First-principles data

## lanthanum oxyiodide (space group P4/nmm, no. 129), temperature: 300, mass of: I, mass: 66.4
Boltzmann equation in r2SCAN+rVV10, with I's mass set to 66.4 results
orientation-averaged phonon thermal conductivity at 300 K from the Boltzmann transport equation using r²SCAN and a modified mass for one element: 7.64 W m-1 K-1
phonon thermal conductivity κph in the highest-κ direction at 300 K, from the Boltzmann equation with r2SCAN and a modified mass for one element: 10.91 W m-1 K-1
minimum over directions of the lattice thermal conductivity κl at 300 K from r2SCAN Boltzmann transport with mass substitution on one element: 1.12 W m-1 K-1
lattice thermal conductivity anisotropy κ_max/κ_min at 300 K with one element's mass changed (BTE, r2SCAN): 9.78
mean phonon thermal conductivity of the isotopically pure crystal at 300 K from the Boltzmann transport equation in r2SCAN, with the mass of one element altered: 7.65 W m-1 K-1
r²SCAN BTE mode-averaged phonon linewidth normalized by frequency at 300 K with mass substitution on one element: 1.49 %